Simulation summary

* Zr2Pt2Ga (space group C2/c), (100) surface, 4.4 Å film: r2SCAN meta-GGA mean distance to the closest neighbouring atom 2.537 Å, film thickness (nucleus to nucleus) 2.621 Å, minimum atomic pair distance r_min 2.518 Å
* tetragonal CaMg4Au2 (space group P4_2/mnm), (001) surface plane, slab thickness = 4.4 Å: r2SCAN meta-GGA mean distance to the closest neighbouring atom 2.707 Å, film thickness (nucleus to nucleus) 2.564 Å, minimum atomic pair distance r_min 2.644 Å
* orthorhombic ordered In0.5Al0.5P0.5As0.5 (space group Pmn2_1), (100) surface plane, slab thickness = 4.1 Å: r2SCAN meta-GGA mean distance to the closest neighbouring atom 2.377 Å, film thickness (nucleus to nucleus) 2.545 Å, minimum atomic pair distance r_min 2.319 Å
* orthorhombic BaBi2O6 (space group Fddd), (010) surface plane, slab thickness = 8.1 Å: HSE06 hybrid DFT mean distance to the closest neighbouring atom 2.107 Å, film thickness (nucleus to nucleus) 6.474 Å, minimum atomic pair distance r_min 1.943 Å
* monoclinic ordered In0.75Ga0.25Te0.5Se0.5 (space group Pm), atomically thin sheet, 2-layer-thick film: HSE06+D3 mean distance to the closest neighbouring atom 2.643 Å, thickness excluding van der Waals radii 14.40 Å, mean interlayer d-spacing 8.823 Å
* orthorhombic FeCo3Ge (space group Cmcm), (001) surface plane, slab thickness = 4.0 Å: r2SCAN meta-GGA mean distance to the closest neighbouring atom 2.362 Å, film thickness (nucleus to nucleus) 2.324 Å, minimum atomic pair distance r_min 2.312 Å
* tetragonal Pt5Cu (space group P4/mmm), (110) surface plane, slab thickness = 5.8 Å: r2SCAN meta-GGA mean distance to the closest neighbouring atom 2.665 Å, film thickness (nucleus to nucleus) 3.919 Å, minimum atomic pair distance r_min 2.604 Å
* monoclinic ScHf5C6 (space group C2/m), (010) surface plane, slab thickness = 9.8 Å: r2SCAN meta-GGA mean distance to the closest neighbouring atom 2.228 Å, film thickness (nucleus to nucleus) 8.138 Å, minimum atomic pair distance r_min 2.162 Å
* tetragonal Mg4ZrZn5 (space group P4/mmm), (110) surface plane, slab thickness = 6.8 Å: r2SCAN meta-GGA mean distance to the closest neighbouring atom 2.798 Å, film thickness (nucleus to nucleus) 4.944 Å, minimum atomic pair distance r_min 2.741 Å
* trigonal ordered Cd0.5Hg0.5S0.5Se0.5 (space group P3m1), (11-20) surface plane, slab thickness = 8.5 Å: DFT (PBEsol) mean distance to the closest neighbouring atom 2.510 Å, film thickness (nucleus to nucleus) 7.037 Å, minimum atomic pair distance r_min 2.443 Å
* Heusler HfNi2Al, (110) surface plane, slab thickness = 10.6 Å: DFT (PBEsol) mean distance to the closest neighbouring atom 2.537 Å, film thickness (nucleus to nucleus) 8.742 Å, minimum atomic pair distance r_min 2.484 Å
* orthorhombic Pd2Ni3GeSi3 (space group Amm2), (010) surface plane, slab thickness = 5.4 Å: DFT (PBEsol) mean distance to the closest neighbouring atom 2.349 Å, film thickness (nucleus to nucleus) 4.010 Å, minimum atomic pair distance r_min 2.287 Å
* hexagonal Ti6MnP2 (space group P-62m), (10-10) surface plane, slab thickness = 11.7 Å: r2SCAN meta-GGA (remark: doubtful) mean distance to the closest neighbouring atom 2.469 Å, film thickness (nucleus to nucleus) 10.31 Å, minimum atomic pair distance r_min 2.340 Å
* orthorhombic Cu2NiO3 (space group Pmmn), (100) surface plane, slab thickness = 5.9 Å: r2SCAN meta-GGA (remark: not the ground state) mean distance to the closest neighbouring atom 1.886 Å, film thickness (nucleus to nucleus) 4.032 Å, minimum atomic pair distance r_min 1.852 Å
* tetragonal In2BSb3 (space group I-4m2), (100) surface plane, slab thickness = 8.5 Å: r2SCAN meta-GGA mean distance to the closest neighbouring atom 2.566 Å, film thickness (nucleus to nucleus) 6.902 Å, minimum atomic pair distance r_min 2.256 Å
* tetragonal Ti5GeSb2 (space group I4/mcm), (101) surface plane, slab thickness = 9.2 Å: r2SCAN meta-GGA mean distance to the closest neighbouring atom 2.671 Å, film thickness (nucleus to nucleus) 7.849 Å, minimum atomic pair distance r_min 2.564 Å
* monoclinic CsRbO2Cl (space group Cm), (010) surface plane, slab thickness = 7.3 Å: r2SCAN meta-GGA mean distance to the closest neighbouring atom 2.318 Å, film thickness (nucleus to nucleus) 5.187 Å, minimum atomic pair distance r_min 1.319 Å
* MgCdSeTe (space group R3m), (11-20) surface, 11.0 Å film: HSE06 hybrid DFT mean distance to the closest neighbouring atom 2.630 Å, film thickness (nucleus to nucleus) 9.662 Å, minimum atomic pair distance r_min 2.520 Å
* tetragonal SrLa4Se5 (space group I4/mmm), (100) surface plane, slab thickness = 8.5 Å: r2SCAN meta-GGA mean distance to the closest neighbouring atom 3.000 Å, film thickness (nucleus to nucleus) 6.680 Å, minimum atomic pair distance r_min 2.943 Å
* AgInSeTe (space group Cc), (010) surface, 4.4 Å film: HSE06 hybrid DFT mean distance to the closest neighbouring atom 2.629 Å, film thickness (nucleus to nucleus) 3.441 Å, minimum atomic pair distance r_min 2.552 Å
* cubic Ra2LuMoO6 (space group Fm-3m), (110) surface plane, slab thickness = 11.8 Å: r2SCAN meta-GGA mean distance to the closest neighbouring atom 2.159 Å, film thickness (nucleus to nucleus) 11.37 Å, minimum atomic pair distance r_min 1.778 Å
* monoclinic Rh3Pt7 (space group C2/m), (100) surface plane, slab thickness = 6.9 Å: r2SCAN meta-GGA mean distance to the closest neighbouring atom 2.616 Å, film thickness (nucleus to nucleus) 5.218 Å, minimum atomic pair distance r_min 2.589 Å
* orthorhombic Sc6Cu5Zn (space group Cmmm), (010) surface plane, slab thickness = 20.5 Å: r2SCAN meta-GGA mean distance to the closest neighbouring atom 2.727 Å, film thickness (nucleus to nucleus) 18.57 Å, minimum atomic pair distance r_min 2.638 Å
* cubic CsK2Sb, (110) surface plane, slab thickness = 9.1 Å: HSE06 hybrid DFT mean distance to the closest neighbouring atom 3.619 Å, film thickness (nucleus to nucleus) 6.789 Å, minimum atomic pair distance r_min 3.562 Å
* IrCu, (110)-oriented film, ~8 Å thick ({110} of the parent tetragonal lattice), outermost Cu replaced by Ni: DFT (PBEsol) mean distance to the closest neighbouring atom 2.469 Å, thickness excluding van der Waals radii 5.549 Å, distance from a substituent to the closest unsubstituted atom of the slab 2.418 Å
* tetragonal PtCu4 (space group I4/mmm), (110) surface plane, slab thickness = 7.7 Å: r2SCAN meta-GGA mean distance to the closest neighbouring atom 2.463 Å, film thickness (nucleus to nucleus) 5.849 Å, minimum atomic pair distance r_min 2.430 Å
* monoclinic Ti4TaRu (space group C2/m), (010) surface plane, slab thickness = 11.1 Å: r2SCAN meta-GGA mean distance to the closest neighbouring atom 2.588 Å, film thickness (nucleus to nucleus) 9.085 Å, minimum atomic pair distance r_min 2.526 Å
* La2PdAl6, (10-10) film, about 10 Å thick (on the ordered crystal's own axes), with Zn for the outermost Al: DFT (PBEsol) mean distance to the closest neighbouring atom 2.670 Å, thickness excluding van der Waals radii 8.814 Å, distance from a substituent to the closest unsubstituted atom of the slab 2.540 Å
* Y2PdCuAl4 (space group Amm2), (010) surface, 6.4 Å film: r2SCAN meta-GGA mean distance to the closest neighbouring atom 2.639 Å, film thickness (nucleus to nucleus) 4.288 Å, minimum atomic pair distance r_min 2.506 Å
* ceria (CeO2) (space group Fm-3m), (311) surface, 9.8 Å film: HSE06 hybrid DFT mean distance to the closest neighbouring atom 2.182 Å, film thickness (nucleus to nucleus) 8.678 Å, minimum atomic pair distance r_min 1.986 Å
* rhombohedral CoPdGe2Si2 (space group R3m), (11-20) surface plane, slab thickness = 4.0 Å: r2SCAN meta-GGA mean distance to the closest neighbouring atom 2.353 Å, film thickness (nucleus to nucleus) 2.196 Å, minimum atomic pair distance r_min 2.243 Å
* hexagonal MgSc2N (space group P6_3/mmc), (10-10) surface plane, slab thickness = 11.1 Å: r2SCAN meta-GGA mean distance to the closest neighbouring atom 2.401 Å, film thickness (nucleus to nucleus) 9.880 Å, minimum atomic pair distance r_min 2.111 Å